Calculated properties

[DFT-PBEsol] cubic BaS in F-43m, no. 216: density = 3.350 g/cm³, mean distance to the nearest neighbour = 3.010 Å, lattice constant a = 6.951 Å, shortest distance from Ba to another atom = 3.010 Å; vs measured: BaS (Fm-3m): density 4.25 g/cm³